Simulation summary

CoCu$_5$ (space group Cmmm), at the lattice parameters of PdCu$_5$ | PBEsol | lowest optical phonon frequency at Γ (imaginary shown as negative) 142.4 1/cm
PdAl$_2$ (space group Fm$\bar{3}$m) | MACE-MPA-0 (machine-learned potential) | lowest optical phonon frequency at Γ (imaginary shown as negative) 224.5 1/cm
MgZnNa2F6 (space group Fm-3m) | HSE06 | lowest optical phonon frequency at Γ (imaginary shown as negative) -131.5 1/cm
SrS2 (space group C2/c) | r2SCAN | lowest optical phonon frequency at Γ (imaginary shown as negative) 91.28 1/cm | lattice thermal conductivity at room temperature, averaged over x, y and z 3.642 W m⁻¹ K⁻¹ | isotopically pure lattice thermal conductivity κ$_{pure}$ at room temperature, averaged over x, y and z 3.659 W m⁻¹ K⁻¹
Ba$_3$CoN$_2$O (space group P4/mmm) | r2SCAN | lowest optical phonon frequency at Γ (imaginary shown as negative) 48.52 1/cm
Pd2Ag2Al (space group I4/mmm), +4.5% shear strain between [100] and [001] | PET-OMat-S (machine-learned potential) | lowest optical phonon frequency at Γ (imaginary shown as negative) 75.98 1/cm
Na$_2$TaBiO$_6$ (space group R3), under biaxial strain of +1.6% in the (10$\bar{1}$0) plane | PBEsol | lowest optical phonon frequency at Γ (imaginary shown as negative) 62.64 1/cm | average high-frequency dielectric constant 6.211 | directionally averaged long-wavelength refractive index 2.492
Pd$_2$In$_3$ (space group P$\bar{3}$m1), uniaxial [0001] strain of -1.2% | MACE-MPA-0 (machine-learned potential) | lowest optical phonon frequency at Γ (imaginary shown as negative) 77.89 1/cm
Zr4Ga3Si5 (space group Cm) | PBEsol | lowest optical phonon frequency at Γ (imaginary shown as negative) 111.7 1/cm
Hg$_4$Cd$_3$Se$_2$Te$_5$ (space group R3m) | PBEsol | lowest optical phonon frequency at Γ (imaginary shown as negative) 13.53 1/cm
ZrRhPdPt (space group Pmmm) | HSE06 | lowest optical phonon frequency at Γ (imaginary shown as negative) 127.0 1/cm
MgTiCuZn (space group F-43m) | HSE06 | lowest optical phonon frequency at Γ (imaginary shown as negative) 128.2 1/cm
AlB$_4$N$_5$ (space group I$\bar{4}$m2) | r2SCAN | lowest optical phonon frequency at Γ (imaginary shown as negative) 256.9 1/cm
BiP$_5$ (space group Cm) | rev-vdW-DF2 | lowest optical phonon frequency at Γ (imaginary shown as negative) 81.81 1/cm
ScSeH (space group P-6m2) | PBE0 | lowest optical phonon frequency at Γ (imaginary shown as negative) 233.8 1/cm
VTe$_2$ (space group P$\bar{3}$m1) | LDA (remark: doubtful) | lowest optical phonon frequency at Γ (imaginary shown as negative) 110.8 1/cm